DFT results

At the PBEsol level, LiFePO4 (lithium iron(II) phosphate) [Pnma, #62] ((001) plane strained biaxially by -0.5%) shows a distance from Li to its farthest first-shell neighbor of 2.193 angstrom and a lattice strain perpendicular to the (001) planes of 0.327 %.
At the PBEsol level, LiCrS2 [C2/m] (-0.5% uniaxial strain along [001]) shows a distance from Li to its farthest first-shell neighbor of 2.560 angstrom and a mean transverse strain ε_trans of 0.093 %.